Computed values

According to RPBE//rev-vdW-DF2, the reaction (CH3)3CN* → CH3C(CH2)(CH3)N* + H* on Si-terminated TaSi2(10-12) (remark: the surface itself rearranges) has an activation energy from the adsorbed reactant of 1.85 eV.

According to hybrid DFT (HSE06), a monovacancy complexed with the Li interstitial in Si (elemental silicon) (charge +1, spin 1, about Cs symmetry, nucleus: Si with 3 Si at 2.35 to 2.36 Å, 3.97 Å from the atom with the most spin) has a N↑ − N↓ in the atom's Voronoi cell of -0.162 electrons, a site-projected net spin of s character (PAW sphere) of -0.005 electrons, a p-orbital spin population in the atom's PAW sphere of -0.061 electrons and an atomic d spin population ρd (PAW sphere) of 0.002 electrons.